{"formula": "tetragonal (P42/nmc) HfO2 with Lu on 3.12% of the cation sites and Ta on 3.12% of the cation sites", "case": "stress-free, one quasi-random Hf30LuTaO64 cell", "xc": "r²SCAN+rVV10", "remark": "this method missed its lab check; the cell is held, and may deform if free; functionals disagree widely", "tr(ε^S)/3 (static, relative)": 81.2, "lowest eigenvalue of the clamped static dielectric tensor": 17.9, "second-largest principal static permittivity at constant strain": 86.6, "largest eigenvalue of the static dielectric tensor at fixed strain": 139.2}
{"formula": "NiSi(010) (clean surface, Pnma indexing, b = shortest axis)", "case": "Ni atom (in C3NiO3; bonded to 3 C, and to Si and 2 Ni of the surface) of reacted Ni(CO)4 (split into C3NiO3 (on Ni and Si) and CO (on Ni)), θ = 0.89 nm⁻²", "xc": "r²SCAN on r²SCAN+rVV10 geometries", "remark": "the thin slab distorts; the surface is metastable, as it has a lower form; other products may be lower", "Bader atomic charge q(Ni) in the electronic ground state [e]": 0.23, "net Bader charge of the core-ionized nickel atom, core-hole charge included [e]": 0.37, "adsorbate Bader electron gain in the core-hole state (overstates charge transfer)": 0.76}
{"formula": "a-InGaO (In:Ga = 3:1)", "case": "Ga atom (bonded to 5 O; 3.28 Å from the defect) at interstitial H (charge -1; as a hydroxyl; nearest metals In at 2.7 Å, In at 2.7 Å, In at 2.7 Å, Ga at 2.8 Å and In at 3.2 Å)", "xc": "HSE06 on r²SCAN geometries", "remark": "such values missed their lab check; a learned potential made the glass; metals trap two of the electrons, and in HSE06 such forms are almost never as stable as charge +1; includes a lasting rearrangement of the glass", "⁷¹Ga quadrupole coupling constant (C_Q) [MHz]": -20.3}
{"formula": "TiN", "sg": "Fm-3m", "case": "(601) slab, unreconstructed (100) vicinal", "xc": "LDA on rescaled PBEsol geometries", "remark": "not checked against measurements", "work function φ [eV]": 3.28, "observed": "TiN (Fm-3m): work function = 4.5 eV"}
{"formula": "CH(a) + O(a) → OH(a) + C(a) step at the rhodium (111) surface", "xc": "optB88-vdW//rev-vdW-DF2", "remark": "the same calculation in rev-vdW-DF2 missed its lab check", "E_act vs. separately adsorbed reactants [eV]": 1.91}
{"formula": "F interstitial at the Σ5 (210)[001] symmetric tilt GB of L12 Al3Sc", "case": "0.89 at/nm² of solute", "xc": "LAK + Landauer transport", "remark": "the same calculation in r2SCAN missed its lab check on pure metals' clean boundaries", "solute-induced increase in specific grain boundary resistance [fΩ m²]": 0.27, "Sharvin-corrected specific resistance [fΩ m²]": 1.84, "⟨R⟩, average electron reflection probability [%]": 51.4, "area-normalised Landauer conductance, G/A [×10¹⁵ S/m²]": 0.2792}
{"formula": "β-Si3N4(0001) surface with OH and NH densities of 6.0 and 6.0 nm⁻², respectively", "case": "tetraisopropoxohafnium adsorbed, supercell area of 1.50 nm²", "xc": "rev-vdW-DF2//r²SCAN+rVV10", "remark": "not checked against measurements; the slab has a lower form", "ΔE_ads for the molecularly adsorbed state (negative = stable) [eV]": -1.41}
{"formula": "Bi-doped tetragonal (P42/nmc) ZrO2 with Bi on 6.25% of cation sites and compensating vacancies on 1.56% of O sites", "case": "cell and ions relaxed to zero stress, single Zr30Bi2O63 SQS cell", "xc": "HSE06", "remark": "the same calculation in r2SCAN+rVV10 missed its lab check; the tetragonal cell is distorted, and is tetragonal only on average", "tr(ε^S)/3 (static, relative)": 37.6, "lowest eigenvalue of the clamped static dielectric tensor": 21.6, "second-largest principal static permittivity at constant strain": 44.5, "largest eigenvalue of the static dielectric tensor at fixed strain": 46.8}
{"formula": "ZnTe", "sg": "F-43m", "case": "Cd_Zn at the ISF on the (111) plane, q = 0", "xc": "PBEsol on r²SCAN geometries", "remark": "not checked against measurements", "E_seg at the site nearest the fault plane, negative for binding [eV]": -0.020}
{"formula": "HCO adsorbed on Mo(110) precovered with 5.3 Br per nm²", "case": "1.12 nm² cell", "xc": "r²SCAN+rVV10//rev-vdW-DF2", "remark": "the same calculation in rev-vdW-DF2 missed its lab check on clean surfaces; the layer rearranges into a higher form than its reference, and a lower one may exist", "formation energy relative to CH4(g), H2O(g) and H2(g) [eV]": 0.63, "adsorption energy relative to that on the clean surface (positive = destabilized) [eV]": 0.38}
{"formula": "rutile-phase TiO2 containing 1 Sc and 1 V in place of Ti atoms per 8 formula units", "case": "lowest-energy configuration found, relaxed to zero stress, space group P1, parent rutile axes with a ≤ b", "xc": "PBEsol on r²SCAN+rVV10 geometries", "remark": "not checked against measurements", "average Born effective charge of Ti along the a axis [e]": 5.62, "⟨Z*bb⟩ of Ti [e]": 5.73, "Born effective charge along c averaged over all Ti ions [e]": 7.12, "average Born effective charge of V along the a axis [e]": 6.21, "⟨Z*bb⟩ of V [e]": 5.07, "Born effective charge along c averaged over all V ions [e]": 6.62}
{"formula": "clean (100) surface of tungsten", "case": "one impact of a neutral 8 eV He atom, target at 0 K, bombarded at normal incidence, line of incidence 1.81 and 1.89 Å from two W atoms in the top surface plane, depth zero at the highest host atom, negative on the vacuum side", "xc": "r²SCAN molecular dynamics", "remark": "one trajectory, not a mean", "ΔPE at 111.9 fs [eV]": 1.05}